DFT results

Compound & Space group & Case & Method & Remark & Result \\
\hline
HfZr$_{2}$SiO$_{8}$ & P$\bar{4}$m2, no. 115 & - & GGA-PBE & doubtful & directionally averaged hole effective mass (harmonic mean) 1.335 mₑ \\
ordered Mg$_{0.125}$Zn$_{0.875}$O & Cm, no. 8 & +2% [100] uniaxial strain & PBE+D3(BJ) & - & directionally averaged hole effective mass (harmonic mean) 0.585 mₑ; E(ε) − E(0) 1.749 meV atom⁻¹; applied uniaxial stress (σ > 0 for tension) 2.473 GPa \\
ordered PbS$_{0.5}$Se$_{0.5}$ & - & nanosheet, in-plane ε$_{xx}$ = ε$_{yy}$ = +0.5% & GGA-PBE & doubtful & directionally averaged hole effective mass (harmonic mean) 0.225 mₑ \\
Mg$_{2}$ScTaO$_{6}$ & Pmm2, no. 25 & - & GGA-PBE & doubtful & directionally averaged hole effective mass (harmonic mean) 2.591 mₑ \\
HfTiO4 & Pnc2 & +2.4% biaxial strain in the (001) plane & GGA-PBE & - & directionally averaged hole effective mass (harmonic mean) 1.451 mₑ; E(ε) − E(0) 13.45 meV atom⁻¹; avg. in-plane stress (+ = tension) 7.928 GPa \\
HfSi$_{2}$O$_{6}$ & C222, no. 21 & under biaxial strain of -0.8% in the (100) plane & WC & doubtful & directionally averaged hole effective mass (harmonic mean) 1.892 mₑ \\
Mg4CdS5 & I-4m2 & - & GGA-PBEsol & - & directionally averaged hole effective mass (harmonic mean) 0.730 mₑ \\
beta-Si$_{3}$N$_{4}$ & P6$_{3}$/m, no. 176 & under biaxial strain of +0.5% in the (10$\bar{1}$0) plane & PBE+D3(BJ) & - & directionally averaged hole effective mass (harmonic mean) 0.989 mₑ \\
Sc2BiLaO6 & P-3m1 & - & GGA-PBE & - & directionally averaged hole effective mass (harmonic mean) 1.507 mₑ \\
ordered Mg$_{0.5}$Zn$_{0.5}$F$_{2}$ & I4$_{1}$/amd, no. 141 & - & GGA-PBE & doubtful & directionally averaged hole effective mass (harmonic mean) 2.381 mₑ \\
Pb$_{2}$HfTiO$_{6}$ & P4mm, no. 99 & (100) biaxial strain, ε$_{∥}$ = +1.5%, ε$_{⊥}$ = 0 & GGA-PBE & - & directionally averaged hole effective mass (harmonic mean) 0.596 mₑ; E(ε) − E(0) 3.900 meV atom⁻¹; avg. in-plane stress (+ = tension) 3.248 GPa \\
CdZnS2 & P-4m2 & +1% uniaxial strain along [110] & LDA & - & directionally averaged hole effective mass (harmonic mean) 0.301 mₑ; E(ε) − E(0) 0.254 meV atom⁻¹; applied uniaxial stress (σ > 0 for tension) 0.430 GPa \\